Computed values

| Formula | Space group | Theory | Lowest two-atom swap energy from a machine-learned potential [eV] | Relative energy of the lowest alternative ordering in a small cell (MLIP) [meV per atom] |
|---|---|---|---|---|
| Co2VSi | Fm-3m | a learned potential | 0.48 | 165 |